Calculated properties

hydroxylated wurtzite ZnO(0001), with 5.6 bridging OH per nm², surface Zn atom (bonded to 4 O; 1.3 Å below the adsorbate-free surface's top heavy atom; one of 2 alike) beside intact adsorbed Cl2, coverage 0.92 per nm² by r2SCAN ΔSCF on r2SCAN+rVV10 geometries (remark: its lab check passed, but had no case like this; the slab has an unscreened polarization field; partly dissociated, with a bond stretched by over 18%; at best metastable, as a reacted form is lower; a bond of the surface opens) → final-state (screening) contribution to the Zn 2p3/2 binding energy shift from the substrate line 0.24 eV